{"formula": "cesium octahydrotriborate", "sg": "Cmcm", "xc": "r2SCAN", "net spin moment [μB/atom]": 0.00}
{"formula": "Y₂MgHfS₆", "sg": "P2₁/c", "xc": "r2SCAN", "net spin moment [μB/atom]": 0.00}
{"formula": "cubic Ba₂BiTaO₆", "xc": "r2SCANh", "net spin moment [μB/atom]": 0.00}
{"formula": "MnReBr₆", "sg": "P-62m", "xc": "r2SCAN+U", "net spin moment [μB/atom]": 0.00}
{"formula": "TiSi₄C₅", "sg": "P3m1", "xc": "PBE", "net spin moment [μB/atom]": 0.00}
{"formula": "Na₃Li₃Al₂P₄", "sg": "Pmm2", "xc": "r2SCAN", "net spin moment [μB/atom]": 0.00}
{"formula": "Hg₃MnSe₄", "sg": "Pmn2₁", "xc": "r2SCAN", "net spin moment [μB/atom]": 0.00}
{"formula": "MnBe₅P₄", "sg": "I-4", "xc": "r2SCAN+rVV10", "net spin moment [μB/atom]": 0.00}
{"formula": "KLiMgTe₂", "sg": "I-4m2", "xc": "r2SCAN", "net spin moment [μB/atom]": 0.00}
{"formula": "CsRbAu₂I₆", "sg": "I-4m2", "xc": "r2SCAN+rVV10", "net spin moment [μB/atom]": 0.00}
{"formula": "K₃SrMgSbO₆", "sg": "C2", "xc": "r2SCAN", "net spin moment [μB/atom]": 0.00}
{"formula": "Co₉Ni₇H₄", "sg": "Cmmm", "xc": "r2SCAN", "remark": "the magnetic order is undecided", "net spin moment [μB/atom]": 0.97}
{"formula": "LiMnP₂O₇", "sg": "C2", "xc": "r2SCAN+U", "net spin moment [μB/atom]": 0.00}
{"formula": "AgBaOBr", "sg": "Pmma", "xc": "PBE", "net spin moment [μB/atom]": 0.00}
{"formula": "KTaB2O6", "sg": "Pmn21", "xc": "HSE06", "net spin moment [μB/atom]": 0.00}
{"formula": "GdRhAl", "sg": "Pnma", "xc": "r2SCAN", "remark": "the magnetic order is undecided", "net spin moment [μB/atom]": 0.00}
{"formula": "sodium zinc phosphate", "sg": "P2₁/c", "xc": "r2SCAN", "net spin moment [μB/atom]": 0.00}
{"formula": "Ti₃B₅C", "sg": "P-62m", "xc": "PBE", "net spin moment [μB/atom]": 0.00}
{"formula": "CeHfGeH", "sg": "P4/nmm", "xc": "PBE", "net spin moment [μB/atom]": 0.00}
{"formula": "Cs2Cd6Te7", "sg": "P-3", "xc": "r2SCAN+rVV10", "net spin moment [μB/atom]": 0.00}
{"formula": "TlScZr₂S₆", "sg": "P6₃/mcm", "xc": "r2SCAN+rVV10", "net spin moment [μB/atom]": 0.00}
{"formula": "Cs₄CdNi₃F₁₂", "sg": "R-3m", "xc": "r2SCAN+U", "net spin moment [μB/atom]": 0.00}
{"formula": "Ag₂Mn₃O₈", "sg": "C2/m", "xc": "PBE", "net spin moment [μB/atom]": 0.54}
{"formula": "Mg5Be2B13", "sg": "R-3m", "xc": "PBE", "net spin moment [μB/atom]": 0.00}
{"formula": "ScCu4Be", "sg": "P63mc", "xc": "r2SCAN", "net spin moment [μB/atom]": 0.00}
{"formula": "La₂TeI₂", "sg": "R-3m", "xc": "r2SCAN+D4", "net spin moment [μB/atom]": 0.00}
{"formula": "NaHg₄F₅", "sg": "Pmn2₁", "xc": "r2SCAN", "net spin moment [μB/atom]": 0.00}
{"formula": "Mn3Ge2O8", "sg": "C2", "xc": "r2SCAN+U", "net spin moment [μB/atom]": 0.00}
{"formula": "FeTiO3", "sg": "P-31c", "xc": "r2SCAN+U", "remark": "the magnetic order is undecided", "net spin moment [μB/atom]": 0.00}
{"formula": "MgIr₂Be₂", "sg": "I4/mmm", "xc": "r2SCAN", "net spin moment [μB/atom]": 0.00}
{"formula": "WIrSi", "sg": "Pnma", "xc": "PBE", "net spin moment [μB/atom]": 0.00}
{"formula": "ThGeTe", "sg": "I4/mmm", "xc": "PBE", "net spin moment [μB/atom]": 0.00}